Within r²SCAN ΔSCF on r²SCAN+rVV10 geometries, a C atom (in C4H10N; bonded to 3 H and C; one of 2 alike) of reacted SiH2(NEt2)2 (split into C4H12NSi (on O) and C4H10N (on Si)) on dehydrated a-SiO₂ surface carrying free OH groups (1.4 per nm²) alongside strained, exposed Si atoms (at a coverage of 0.69/nm²) (remark: not checked against measurements; one small patch, and a learned potential made the glass; the surface is metastable, as it has a lower form; other products may be lower) is found to have a core-level C 1s binding-energy shift (relative to C bonded to 3 H and C in gaseous SiH2(NEt2)2) of 0.05 eV, an initial-state part of the C 1s shift (relative to C bonded to 3 H and C in gaseous SiH2(NEt2)2) of 0.69 eV and a final-state (screening) part of the C 1s shift (relative to C bonded to 3 H and C in gaseous SiH2(NEt2)2) of -0.64 eV.
A C atom (bonded to H and 2 C; one of 4 alike) of intact adsorbed benzotriazole on am-Al₂O₃ with a surface OH concentration of 7.2 per nm² (at a coverage of 0.90/nm²) was studied in HSE06 ΔSCF on r²SCAN+rVV10 geometries (remark: not checked against measurements; one small patch, and a learned potential made the glass; the surface is metastable, as it has a lower form), where its core-level C 1s binding-energy shift (relative to C bonded to H and 2 C in gaseous benzotriazole, 1.38 and 1.40 Å from its heavy neighbours) equals 0.05 eV.
Within r²SCAN ΔSCF on r²SCAN+rVV10 geometries, a C atom (in C2H3; bonded to 2 H and C, and to Ru of the surface) of reacted C2H2 (turned into C2H3 (with H from the slab, on Ru)) on Ru(0001) with one fcc-bound H atom per top-layer Ru atom (at a coverage of 0.99/nm²) (remark: not checked against measurements; other products may be lower) is found to have a vacuum-referenced C 1s binding-energy shift ΔEb (adsorbate-free work function φ added) from C attached to H and C in gaseous C₂H₂ of -2.73 eV, an initial-state part of the C 1s shift (relative to C bonded to H and C in gaseous C2H2, after adding the adsorbate-free surface's work function) of 1.39 eV and a final-state (screening) part of the C 1s shift (relative to C bonded to H and C in gaseous C2H2, after adding the adsorbate-free surface's work function) of -4.12 eV.
A C atom (in CH3; bonded to 3 H, and to Si of the surface) of reacted CH2 (turned into CH3 (with H from the slab, on Si)) on Si(100)-(2×1), with one H on each dimer atom (coverage 0.85 per nm²) was studied in HSE06 ΔSCF on r²SCAN+rVV10 geometries (remark: not checked against measurements; other products may be lower), where its C 1s binding energy shift relative to C bonded to 4 H in gas-phase CH₄ equals -2.07 eV.
A C atom (in C2H6ClSi; bonded to 3 H and Si; one of 2 alike) of reacted SiMe2Cl2 (split into C2H6ClSi (on Co) and Cl (on Co and Si)) on clean Si-Co-Si trilayer-terminated CoSi₂(111) (at a coverage of 0.91/nm²) was studied in PBEsol ΔSCF on r²SCAN+rVV10 geometries (remark: not checked against measurements; other products may be lower), where its core-level C 1s binding-energy shift (relative to C bonded to 3 H and Si in gaseous SiMe2Cl2, after adding the adsorbate-free surface's work function) equals -2.18 eV.
A C atom (in C2H6HfO2; bonded to 3 H and O; C-O 1.43 Å) of the adsorbed product of the step O-H* + O-Hf(OMe)3* → (O)2Hf(OMe)2* + MeOH (earlier: Hf(OMe)4 monomer binds at O-H and loses OMe as MeOH) on hydroxylated monoclinic HfO2(-111), with 2.3 terminal OH and 2.3 bridging OH per nm² (coverage 0.76 per nm²) was studied in PBEsol ΔSCF on r²SCAN+rVV10 geometries (remark: not checked against measurements; the product may have lower forms), where its C 1s binding energy shift relative to C bonded to 3 H and O in gas-phase Hf(OMe)4 equals -1.14 eV.
Within PBEsol ΔSCF on r²SCAN+rVV10 geometries, a C atom (in C4F4; bonded to F and 2 C, and to Mo of the surface) of reacted hexafluorobutadiene (split into C4F4 (on Mo) and 2 × F (on Mo)) on clean Mo(110) (at a coverage of 0.89/nm²) (remark: not checked against measurements; other products may be lower) is found to have a core-level C 1s binding-energy shift (relative to C bonded to 2 C and F in gaseous C4F6, after adding the adsorbate-free surface's work function) of -3.07 eV.
A C atom (bonded to 3 H and C; C-C 1.48 Å) of intact adsorbed acetylacetone (enol) on bare β-Si3N4(0001) (coverage 0.67 per nm²) was studied in r²SCAN ΔSCF on r²SCAN+rVV10 geometries (remark: not checked against measurements; the surface is metastable, as it has a lower form; at best metastable, as a reacted form is lower), where its C 1s XPS chemical shift vs. C bonded to 3 H and one C (1.50 Å bond to its heavy neighbor) in gaseous acetylacetone equals 0.73 eV, its initial-state part of the C 1s shift (relative to C bonded to 3 H and C in gaseous Hacac, 1.50 Å from its heavy neighbour) equals 1.77 eV and its final-state (screening) part of the C 1s shift (relative to C bonded to 3 H and C in gaseous Hacac, 1.50 Å from its heavy neighbour) equals -1.04 eV.
Within r²SCAN ΔSCF on r²SCAN+rVV10 geometries, a C atom (bonded to 3 H, and to Ir of the surface) of intact adsorbed CH3 on clean Ir(111) (at a coverage of 0.98/nm²) (remark: not checked against measurements) is found to have a C 1s binding energy shift relative to C bonded to 4 H in gas-phase CH₄, with the work function of the adsorbate-free surface added of -2.75 eV, an initial-state C 1s binding energy shift (vs. C bound to 4 H in gaseous CH₄, work function of the adsorbate-free surface added) of 1.17 eV and a final-state (FS) term of the C 1s CLS (ref. C bound to 4 H in CH₄ gas, adsorbate-free surface WF added) of -3.92 eV.